Calculated properties

According to RPBE//r²SCAN+rVV10, a neutral Se atom on Ge's site in (110) face of germanium capped with chlorine atoms (1.36 nm² cell) (remark: r2SCAN+rVV10 missed its lab check; includes the strain of a crowded layer; the dopant has lost some of that site's bonds) has an E(layer 2) − E(layer 6) of -1.28 eV.